At the PBE level, CMo2N3Ti2 (space group #156) (-1.5% uniaxial deformation along [0001], cell otherwise fixed) shows a strain-induced change in total energy of 5.274 meV per atom and an applied uniaxial stress (σ > 0 for tension) of -10.92 GPa.

At the MACE-MPA-0 (machine-learned potential) level, ordered Mg0.5Zn0.5Te (space group #160) (uniaxial [11-20] strain of -0.5%) shows a strain-induced change in total energy of 0.114 meV per atom and an applied uniaxial stress (σ > 0 for tension) of -0.227 GPa.

According to rigid-ion Morse (force field), akimotoite (MgSiO3) (space group R-3) (+3% biaxial strain in the (0001) plane) has a strain-induced change in total energy of 22.01 meV per atom and an average in-plane stress (tensile positive) of 11.60 GPa.

At the MACE-MPA-0 (machine-learned potential) level, ordered PbS0.25Se0.5Te0.25 (space group #8) ((100) plane strained biaxially by +1.5%, remaining dimensions unchanged) shows a strain-induced change in total energy of 3.553 meV per atom and an average in-plane stress (tensile positive) of 1.159 GPa.

At the MACE-MPA-0 (machine-learned potential) level, Ba2MnVSb4 (space group I-4m2) (+3% biaxial strain in the (001) plane) (remark: not the ground state) shows a strain-induced change in total energy of 9.585 meV per atom and an average in-plane stress (tensile positive) of 1.580 GPa.

At the MACE-MPA-0 (machine-learned potential) level, an ultrathin sheet of SnO (tin monoxide) (under an in-plane biaxial strain of -0.8%) shows a strain-induced change in total energy of 0.408 meV per atom and an avg. in-plane σ2D (tension > 0) of -0.232 N/m.

At the PET-OMAD-S (machine-learned potential) level, InScSe3 (space group #119) ((001) plane strained biaxially by +3%, remaining dimensions unchanged) shows a strain-induced change in total energy of 17.54 meV per atom and an average in-plane stress (tensile positive) of 3.360 GPa.

At the PBE+D3(BJ) level, WS2 (tungsten disulfide) (space group #194) (-1.2% (0001) biaxial strain) shows a strain-induced change in total energy of 5.048 meV per atom and an average in-plane stress (tensile positive) of -3.812 GPa.

At the rigid-ion Morse (force field) level, ordered Ba0.5Sr0.5ZrO3 (space group #123) (+3.6% (001) biaxial strain) shows a strain-induced change in total energy of 44.18 meV per atom and an average in-plane stress (tensile positive) of 12.24 GPa.

According to BLYP, Mg2ZnO3 (space group P-3m1) (+2% biaxial strain in the (0001) plane, other dimensions held) has a strain-induced change in total energy of 7.872 meV per atom and an average in-plane stress (tensile positive) of 4.764 GPa.

At the PBEsol level, N8Sc7Y (space group #10) ((001) plane strained biaxially by -4.5%, remaining dimensions unchanged) shows a strain-induced change in total energy of 84.93 meV per atom and an average in-plane stress (tensile positive) of -28.32 GPa.

According to LDA, ordered CdS0.625Se0.375 (space group #6) (+1% uniaxial deformation along [001], cell otherwise fixed) has a strain-induced change in total energy of 0.497 meV per atom and an applied uniaxial stress (σ > 0 for tension) of 0.874 GPa.

According to EAM (force field), TaW6 (space group #12) (-1.2% (001) biaxial strain) has a strain-induced change in total energy of 7.485 meV per atom and an average in-plane stress (tensile positive) of -6.272 GPa.

According to MACE-MPA-0 (machine-learned potential), ordered NiSi0.25Ge0.75 (space group #6) (+1% (010) biaxial strain) has a strain-induced change in total energy of 0.924 meV per atom and an average in-plane stress (tensile positive) of 1.122 GPa.

At the MACE-MPA-0 (machine-learned potential) level, GeHf2 (space group #140) (+2% (001) biaxial strain) shows a strain-induced change in total energy of 12.97 meV per atom and an average in-plane stress (tensile positive) of 5.201 GPa.

According to PET-MAD-S 1.6 (machine-learned potential), Zr6NiZn (space group Pm-3) (+0.8% uniaxial strain along [111]) has a strain-induced change in total energy of 0.386 meV per atom and an applied uniaxial stress (σ > 0 for tension) of 0.742 GPa.